Within PBE-D3, H2O/LiCl(001) (ε = −1%) is found to have a distance d to the binding site of 2.02 Å and a shift of the vacuum level of -0.19 eV. H2O adsorbed at the Na site of LiF(001) under +2% strain was studied in PBE-D3, where its distance d to the binding site equals 2.43 Å and its shift of the vacuum level equals -0.15 eV. Within PBE-D3, CH4 on Ca in MgO(001) at −2% strain is found to have a distance d to the binding site of 2.98 Å and a shift of the vacuum level of -0.28 eV. Within PBE-D3, C2H4 on Ca in MgO(001) at −2% strain is found to have a distance d to the binding site of 3.02 Å and a shift of the vacuum level of -0.32 eV. Within PBE-D3, H2O on MgO(001) at +0.5% strain is found to have a distance d to the binding site of 2.23 Å and a shift of the vacuum level of 0.18 eV.